First-principles data

compound, symmetry, system, method, remark, formation enthalpy [eV per atom], experiment
CsF4K3, Pm-3m, -, DFT-r2SCAN, -, -2.85, -
theta-Al2O3, -, -, optB88-vdW, doubtful: it includes the strain energy of another functional's geometry, -3.38, "Al2O3 (rhombohedral, R-3c): formation enthalpy -1675.7 kJ/mol (298 K)"
rock-salt CV, Fm-3m, -, DFT (LDA), doubtful: it includes the strain energy of another functional's geometry, -0.53, formation enthalpy -100.9 kJ/mol (298 K)
CrPS4, C2/m, "nanosheet, 1 monolayer", SevenNet-0 (machine-learned potential), doubtful: it includes the strain energy of another functional's geometry, -0.46, -
CaO2Pb, Pmma, -, DFT-PBE, -, -1.89, -
CsK3Ta2Cl12, P-4m2, -, PET-OMat-S (machine-learned potential), -, -1.81, -
GeN2OSi, Cm, -, DFT (LDA), doubtful: it includes the strain energy of another functional's geometry, -1.34, -
Co3Ge2SiTa3, P-62m, -, DFT-PBE, doubtful: it includes the strain energy of another functional's geometry, -0.37, -
ZrPtS2Se2, Pm, -, PET-OMAD-S+D3(BJ) (machine-learned potential), -, -0.91, -
CuF4Na2, P2_1/c, -, vdW-DF-C09, -, -2.40, -
O4SiZn2, Pbam, -, SevenNet-0 (machine-learned potential), -, -1.88, "O4SiZn2 (willemite, R-3): formation enthalpy -391.9 kcal/mol (298 K)"
Co3GaTi2, P6_3/mmc, -, DFT-PBEsol, doubtful: it includes the strain energy of another functional's geometry, -0.41, -
Cu2LiS4V, P-42m, -, PET-OMAD-S (machine-learned potential), -, -0.80, -
Br6GeHg, -, nanosheet, DFT-PBEsol, -, -0.62, -
rosiaite-type O6Sb2Sr, -, -, MACE-MPA-0 (machine-learned potential), -, -2.11, -
InS, P6_3/mmc, "nanosheet, 1 monolayer", PBE+D3(BJ), -, -0.53, -
NbSi6Ta2, C222, -, SevenNet-l3i5 (machine-learned potential), -, -0.50, -
GaIn5Se6, -, nanosheet, DFT-PBEsol, -, -0.46, -
AuKORb2, P4/mmm, -, DFT-PBEsol, -, -0.65, -
CdHgTe3Zn, P1, -, DFT-PBEsol, -, -0.30, -
Cu2ZnSnSSe3, P1, -, PET-OMat-S (machine-learned potential), -, -0.41, -
HfO8Zr3, P1, -, TPSS, doubtful: it includes the strain energy of another functional's geometry, -3.53, -
Hf2S6Ti, C2/m, "nanosheet, 1 monolayer", PET-OMAD-S (machine-learned potential), doubtful: it includes the strain energy of another functional's geometry, -1.49, -
SiAsPO7, P21, -, MACE-MPA-0 (machine-learned potential), -, -2.01, -